DFT results

| Crystal | Space group | System | Functional | Remark | Result |
|---|---|---|---|---|---|
| Si₂Ta | P6₂22 | N interstitial migration, in the fastest direction, within the (001) plane, under 1 bar each of NH3 and H2, as if the solution stayed dilute and no compound formed | r2SCAN+rVV10 + harmonic transition-state theory on rescaled r2SCAN geometries and vibrations | not checked against measurements; a lower path may have been missed | log10 of the permeability in atoms/(m s) (100 °C) -21.5; log10 of the permeability in atoms/(m s) (400 °C) -1.5; log10 of the permeability in atoms/(m s) (800 °C) 8.0 |
| B₂Zr | P6/mmm | Cl interstitial migration, in the fastest direction, along [001], under 1 bar of Cl2, as if the solution stayed dilute and no compound formed | r2SCAN+rVV10 + harmonic transition-state theory on rescaled r2SCAN geometries and vibrations | not checked against measurements | log10 of the permeability in atoms/(m s) (100 °C) -145.3; log10 of the permeability in atoms/(m s) (400 °C) -72.7; log10 of the permeability in atoms/(m s) (800 °C) -39.0 |
| N₃Ta₄ | I4/mmm | C interstitial migration, on the way C takes a site of N and pushes that atom out, in the fastest direction, within the (001) plane, under 1 bar each of CH4 and H2, as if the solution stayed dilute and no compound formed | RPBE + harmonic transition-state theory on rescaled r2SCAN geometries and vibrations | not checked against measurements; a lower path may have been missed; beyond the dilute limit, so only a formal value | log10 of the permeability in atoms/(m s) (400 °C) -7.7; log10 of the permeability in atoms/(m s) (800 °C) 5.9 |
| Au | Fm3̄m | N interstitial migration, under 1 bar each of NH3 and H2, as if the solution stayed dilute and no compound formed | RPBE + harmonic transition-state theory on rescaled r2SCAN geometries and vibrations | the same calculation in r2SCAN missed its lab check on diffusivities | log10 of the permeability in atoms/(m s) (100 °C) -46.0; log10 of the permeability in atoms/(m s) (400 °C) -14.7; log10 of the permeability in atoms/(m s) (800 °C) 0.0 |